{"compound": "bare Ru(0001)", "system": "reaction [C4H10O3P]* + HfI4 → I* + [C4H10O3P]HfI3* at a full inhibitor layer of butylphosphonic acid (bound by BuPO3H2 → PC4H10O3* + ½ H2; 5.7 per nm²), less one molecule per cell,, 1.57 nm² cell, gas at 10 Pa", "method": "transition-state theory on optB88-vdW//r2SCAN+rVV10", "remark": "not checked against measurements; a chelated product may be lower; from a constrained structure, not a true saddle; includes a rearrangement of the surface; the reference layer relaxed to a lower form; the top may be a constrained point on the way into the layer; with estimated vibrations", "log10(k_rev/s⁻¹) at 250 °C": -10.9}
{"compound": "zincblende GaP", "space_group": "F-43m, #216", "system": "phosphorus on the gallium site (P_Ga), charge +2, Td symmetry, local vibrational mode: the only one found about its light atoms, 3-fold degenerate", "method": "PBEsol at r2SCAN's lattice", "remark": "further local modes may be missing; may lie within the host's longitudinal optical band", "vibrational wavenumber in the harmonic approximation using a cell with 64 sites and a single k point [cm^-1]": 405}
{"compound": "electron-attachment-induced cleavage of vapor-phase MoCl(CO)4 into neutral Mo(CO)4 and the atomic chlorine anion", "method": "ωB97M-V//ωB97X-D3(BJ)", "remark": "not checked against measurements", "0 K thermochemical threshold energy [eV]": -0.32}
{"compound": "SiH2Cl2* ⟶ SiH2Cl* + Cl* at the Si-terminated (011) facet of IrSi (lattice constants b < a < c)", "method": "RPBE//rev-vdW-DF2", "remark": "no saddle was found on the path; further bonds break past the saddle; the reactant is unbound in this method, so this means little; the top lies below the separated reactants or products", "proposed-path barrier height above the adsorbed initial state [eV]": -0.01}
{"compound": "SiH2Cl* dissociation to SiHCl* + H* over Si-terminated HfSi(210) (lattice constants b < c < a)", "method": "RPBE//rev-vdW-DF2", "remark": "not checked against measurements", "Δ_rE for separately adsorbed species [eV]": 0.07}
{"compound": "Ag", "space_group": "Fm-3m, #225", "system": "Ag-site As at the (111) ISF", "method": "PBEsol on rescaled r2SCAN geometries (VASP)", "remark": "not checked against measurements", "ΔE_seg (site adjacent to the fault plane, nearest position, negative = segregation favored) [eV]": -0.073}
{"compound": "a-InGaZnO (In:Ga:Zn = 2:3:1)", "system": "O atom (bonded to 1 In and 2 Ga; 1.77 Å from the defect) at interstitial H (charge -1; as a hydroxyl; nearest metals Ga at 2.4 Å, In at 2.6 Å, Ga at 2.6 Å, In at 3.0 Å and Zn at 3.1 Å)", "method": "r2SCAN", "remark": "not checked against measurements; a learned potential made the glass; metals trap two of the electrons, and in HSE06 such forms are almost never as stable as charge +1; without the cell's charged background, about 0.2 eV higher per unit of positive charge; with the core hole its sign may differ", "O 1s binding energy shift in the initial-state approximation, relative to the O mean in the pristine film [eV]": -0.36, "initial-state contribution to the O 1s binding energy shift, referenced to the same atom with no defect present [eV]": -0.45}
{"compound": "melt-quenched amorphous InGaZnO4 (quench rate 3 K/ps)", "system": "O atom (bonded to 3 In and 1 Ga at 1.84 to 2.31 Å), defect-free, quenched sample 8", "method": "r2SCAN with semicore states", "remark": "such values missed their lab check; a learned potential made the glass", "¹⁷O quadrupolar coupling constant C_Q [MHz]": 2.29}
{"compound": "Al_1 on bare monoclinic HfO2(-111)", "system": "unreacted with the surface", "method": "PBEsol", "remark": "the same calculation in r2SCAN+rVV10 missed its lab check; rests on an intact structure that is metastable against reacting with the surface", "energy required to remove the adatom from the surface to vacuum as a free atom [eV]": 2.38}
{"compound": "silicon (100)-(2×1) with a single hydrogen on each dimer atom", "system": "etch step (*Si)2(*SiH)SiF + HF(g) + H2O(g) → (*Si)(*SiH)SiF2 + *SiH + H2O(g) (HF breaking the Si-Si back bond, with H2O as the proton's relay), 1.18 nm² cell", "method": "ωB97M-V//r2SCAN+rVV10 with a CCSD(T) cluster correction", "remark": "r2SCAN+rVV10 missed its lab check on barriers; a higher saddle may lie on the way; the saddle covers only a later part of the step", "barrier height measured from the adsorbed state [eV]": 1.55, "E_TS − E_separated reactants [eV]": 0.76}
{"compound": "O vacancy with 2 added H atoms near the amorphous HfO2/amorphous InGaZnO4 interface", "system": "0.0 Å into the amorphous HfO2 from interface 1", "method": "HSE06", "remark": "one site in one model; includes a wider rearrangement of the stack; a lower structure may be missing; the passivant doesn't stay bonded at the defect; its depth differs with its charge; not checked against measurements", "E_bind(2 H) referenced to free atoms, positive for binding, at E_F = E_V of a-InGaZnO4 [eV]": 10.94, "E_B (positive = exothermic binding) from 2 atomic H, midgap E_F in a-InGaZnO4 [eV]": 8.31, "binding energy against dissociation into 2 free H atoms (positive = bound), at E_F = E_C of amorphous InGaZnO4 [eV]": 5.69}
{"compound": "F adsorbed on clean NiAl(110), coverage 4.3 nm⁻²", "system": "removal of one surface atom as Ni(g), 0.92 nm² cell", "method": "RPBE//r2SCAN+rVV10", "remark": "not checked against measurements; a rebuilt layer, which a real surface needn't reach; an upper bound", "lowest removal energy found among the sites, with any ligands supplied by the surface [eV]": 4.41}
{"compound": "Al(Me-amd)(C2H5) adsorption on the Al/Sc-terminated (111) surface of Al3Sc", "system": "Me-amd: N,N'-dimethylacetamidinate", "method": "rev-vdW-DF2", "largest C-N bond length inside the adsorbate [Å]": 1.47}
{"compound": "bare Cu(111)", "system": "reaction Ru(tmm)(CO)3 → Ru(tmm)(CO)2* + CO* (Ru(tmm)(CO)3 = tricarbonyl(trimethylenemethane)ruthenium) at a full inhibitor layer of methanesulfonic acid (bound by MeSO3H → CH3SO3* + ½ H2; 5.4 per nm²), less one molecule per cell,, 1.48 nm² cell", "method": "rev-vdW-DF2//r2SCAN+rVV10", "remark": "not checked against measurements; the inhibitors move aside, over an unknown barrier; the reference layer relaxed to a lower form", "ΔE, separated reactants → adsorbed products [eV]": 0.57}
{"compound": "gas-phase dissociative electron attachment e⁻ + La(vinyl)Cl2 → LaCl2 + C2H3⁻", "method": "B2GP-PLYP-D3(BJ)//ωB97X-D3(BJ)", "remark": "not checked against measurements", "0 K thermochemical threshold energy [eV]": 2.80}
{"compound": "amorphous WO3 with 4.1 OH per nm² (a model of tungsten's native oxide)", "system": "reaction O-H* + RuO4 → O* and (RuO4·H)*, 1.46 nm² cell", "method": "rev-vdW-DF2//r2SCAN+rVV10", "remark": "r2SCAN+rVV10 missed its lab check on barriers; one patch of a glass that a learned potential made", "barrier height measured from the adsorbed state [eV]": 1.19, "energy of the transition state with respect to the separated reactants [eV]": 0.70}
{"compound": "bare W(110) following hydrogen adsorption, 7.1 × 10¹⁴ cm⁻² H added", "system": "0.85 nm² cell", "method": "r2SCAN+rVV10", "remark": "this method missed its lab check on level shifts", "Φ [eV]": 4.71, "work function shift with respect to the unmodified surface [eV]": -0.22}
{"compound": "polar orthorhombic (Pca21) HfO2 with Si on 3.12% of the cation sites and uncompensated vacancies on 3.12% of the O sites", "system": "stress-free, one quasi-random Hf31SiO62 cell", "method": "r2SCAN+rVV10", "remark": "not checked against measurements", "a-axis lattice parameter [Å]": 5.229, "lattice constant b [Å]": 4.997, "lattice constant c [Å]": 5.005}
{"compound": "beta-Si3N4", "space_group": "P6_3/m, #176", "system": "hydrogen on the nitrogen site (H_N), 2c (on the threefold axis) N site, neutral, H relaxed off the site", "method": "r2SCAN", "H displacement from the ideal lattice site [Å]": 0.69}
{"compound": "Nb3Al2C", "space_group": "P4_132, #213", "system": "r2SCAN structure", "method": "HSE06 + Boltzmann transport with a constant mean free path", "remark": "not checked against measurements", "orbital MR (B ⊥ I, Bλ = 100 T nm, three-axis average) [%]": 3.9, "orbital MR (B ⊥ I, Bλ = 1000 T nm, three-axis average) [%]": 150, "orbital contribution to the longitudinal magnetoresistance at Bλ = 100 T nm, averaged over x, y and z [%]": 1.5, "orbital contribution to the longitudinal magnetoresistance at Bλ = 1000 T nm, averaged over x, y and z [%]": 25}
{"compound": "H2S adsorbed on α-quartz SiO2(10-10) with 7.6 vicinal silanols per nm²", "system": "coverage 0.76 per nm², intact", "method": "RPBE-D3//r2SCAN+rVV10", "remark": "the same calculation in r2SCAN+rVV10 missed its lab check", "adsorption energy E_ads (negative = exothermic) [eV]": -0.34}
{"compound": "H3PO4-induced splitting of the Si–N bond in a water-solvated silicon nitride cluster (Si(NH2)2(OH)-NH2)", "system": "3 further explicit waters, etchant at 1 mol/L, associative path", "method": "ωB97M-V/SMD//B3LYP-D4", "remark": "this method missed its lab check; ωB97M-V's Si-N barriers are far below those from measured etch rates", "in vacuo electronic energy contribution to the free energy of activation at 25 °C [kJ/mol]": 40.7, "implicit solvation contribution to the free energy barrier at 25 °C [kJ/mol]": 16.5, "ZPE part of the Gibbs barrier (25 °C) [kJ/mol]": -11.5, "finite-temperature enthalpy correction to the Gibbs free energy barrier (without ZPVE) at 25 °C [kJ/mol]": 2.3, "−TΔS‡ at 25 °C [kJ/mol]": -5.7}
{"compound": "clean CoSi2(111) surface with Si–Co–Si trilayer termination", "system": "F atom (bonded to Si of the surface) of reacted CF (split into C (on Si) and F (on Si)), coverage 0.91 per nm²", "method": "RPBE ΔSCF on r2SCAN+rVV10 geometries", "remark": "not checked against measurements; other products may be lower", "F 1s binding energy shift relative to F bonded to H in gas-phase HF (work function of the adsorbate-free surface added) [eV]": -4.35}
{"compound": "isolated neutral Be–Be atom pair", "system": "lowest electronic state found, classical scattering by the repulsive part of the potential, by centre-of-mass energy", "method": "scalar-relativistic CCSD(T)", "remark": "not checked against measurements", "σ_m at 100 eV [Å²]": 0.822, "σ_m at 300 eV [Å²]": 0.328, "σ_m at 1000 eV [Å²]": 0.0942, "σ_m at 3000 eV [Å²]": 0.0229}
{"compound": "gas-phase dissociative electron attachment e⁻ + ZrCpMe2 → ZrMe2 + Cp⁻", "method": "r2SCAN-D4//ωB97X-D3(BJ)", "remark": "not checked against measurements; a ground state's spin is unsure", "0 K thermochemical threshold energy [eV]": 2.61}
{"compound": "wurtzite AlN with Mg on 12.5% of the cation sites and W on 4.17% of the cation sites", "system": "stress-free, one quasi-random Al40Mg6W2N48 cell", "method": "LDA", "remark": "the same calculation in r2SCAN+rVV10 missed its lab check", "square of the thickness-mode electromechanical coupling factor k_t [%]": 13.2}
{"compound": "W(110)/m-HfO2(010)/W(110) MIM structure with 5.6 added oxygen atoms per nm²", "system": "O atom (bonded to 3 W at 2.06 to 2.23 Å and 1 Hf at 2.06 Å; 1.2 Å outside the electrode's outer plane) in a stack", "method": "LAK ΔSCF on r2SCAN geometries", "remark": "atoms' shifts narrowly missed their lab check; one small model of the interface; the oxide's binding energies are probably too high", "E_B(O 1s) relative to E_F, calibrated to one measured peak [eV]": 531.29}
{"compound": "hydroxylated monoclinic ZrO2(-111) with 4.5 bridging OH nm⁻²", "system": "reaction O-H* + Hf(NMe2)4 → O-Hf(NMe2)3* + HNMe2 (Hf(NMe2)4 = tetrakis(dimethylamido)hafnium) at a full inhibitor layer of butanal (bound by butanal + H* → C4H9O*; 3.0 per nm²), less one molecule per cell,, 1.33 nm² cell, gas at 10 Pa", "method": "transition-state theory on HSE06-D3(BJ)//r2SCAN+rVV10", "remark": "not checked against measurements; an unconfirmed saddle; the separated products may be too high; with estimated vibrations", "log₁₀ of the net reaction rate per surface site (s⁻¹) at 150 °C, side reactions ignored": 4.1, "log₁₀ of the net reaction rate per surface site (s⁻¹) at 250 °C, side reactions ignored": 4.1, "log₁₀ of the net reaction rate per surface site (s⁻¹) at 350 °C, side reactions ignored": 4.0}
{"compound": "the gas-phase dissociative ionization e⁻ + RuH(CO)2 → RuH(CO)⁺ + CO + 2 e⁻", "method": "ωB97M-V//ωB97X-D3(BJ)", "remark": "not checked against measurements", "0 K thermochemical threshold energy [eV]": 9.42}
{"compound": "surface reaction MoO2Cl2(ads) + SiH3(ads) → MoO2Cl(ads) + SiH3Cl(ads) on Si-terminated Mo5Si3(110)", "method": "r2SCAN+rVV10//rev-vdW-DF2", "remark": "this method puts whole depositions too far uphill", "Δ_rE for separately adsorbed species [eV]": 0.08}
{"compound": "alpha-Ga2O3", "space_group": "R-3c, #167", "system": "molybdenum on the gallium site (Mo_Ga)", "method": "DD-RSH-CAM", "remark": "this charge state isn't settled", "closest molybdenum–oxygen distance, charge state +3 [Å]": 1.78, "off-center displacement of Mo (charge state +3) [Å]": 0.03, "closest molybdenum–oxygen distance, charge state +2 [Å]": 1.79, "off-center displacement of Mo (charge state +2) [Å]": 0.06, "closest molybdenum–oxygen distance, charge state +1 [Å]": 1.96, "off-center displacement of Mo (charge state +1) [Å]": 0.05}
{"compound": "a parallel bilayer of MoSe2 in AbA BcB stacking", "system": "sites lettered from the bottom, anions in capitals", "method": "r2SCAN+rVV10", "remark": "not checked against measurements", "valence band splitting at the K point (top two bands) [meV]": 52, "average electrostatic potential at the top-layer atoms relative to the bottom-layer atoms [mV]": -46.4, "Δn_e transferred from the lower to the upper layer [×10¹² cm⁻²]": 1.47}